1. bare (001) surface of monoclinic HfO$_2$, surface Hf atom (bonded to 5 O and H, and to C of the adsorbate; 0.8 Å below the adsorbate-free surface's top heavy atom) beside intact adsorbed GaEt3, adsorbate coverage of 0.95 per nm²: r2SCAN+rVV10 (remark: the surface is metastable, as it has a lower form) length of the shortest hafnium–oxygen bond 1.98 Å, longest Hf–O bond length 2.38 Å, bond length d(Hf-H) 2.25 Å, Hf–C bond length to the adsorbate 2.53 Å
2. BN (space group F-43m), Ni on B's site, charge +1, spin 1, about Cs symmetry, nucleus: B with 4 N at 1.53 to 1.57 Å, 2.61 Å from the atom with the most spin, mean of 2 alike: HSE (remark: in a test radical the isotropic part was over 25% off the all-electron value) smallest-magnitude principal value of the ¹¹B hyperfine tensor 0.66 MHz, principal ¹¹B hyperfine coupling constant with the second-largest absolute value -3.10 MHz, ¹¹B principal hyperfine component A$_{zz}$ (largest in magnitude) -4.04 MHz, core-polarization correction to the ¹¹B Fermi-contact hyperfine coupling 0.29 MHz
3. reaction Ru(chd)(CO)3* → Ru(cyclo[CH2CHCHCHCHCH])(CO)3* + H* on Ru(10-15) precovered with 11.8 H per nm², 1.69 nm² cell, chd: 1,3-cyclohexadiene: r2SCAN+rVV10//rev-vdW-DF2 (remark: the same calculation in rev-vdW-DF2 missed its lab check on clean surfaces' barriers; an adsorbed state may be short-lived) forward activation barrier from the adsorbed reactant 0.66 eV
4. OH-terminated α-cristobalite SiO$_2$(101) with 4.9 OH nm⁻² as single silanols, reaction O-H* + SiH2Me2 → O-SiHMe2* + H2 (first ligand exchange), simulation cell of area 1.63 nm²: HSE06-D3(BJ)//r2SCAN+rVV10 with a CCSD(T) cluster correction (remark: r2SCAN+rVV10 missed its lab check on barriers) E$_{act}$ (adsorbed reactants → TS) 1.79 eV, transition state energy E$_{TS}$ referenced to the non-interacting reactants 1.39 eV, reverse activation energy relative to the adsorbed products 2.75 eV, effective barrier with desorption included (largest climb from any state to a later one along the reaction path) 1.79 eV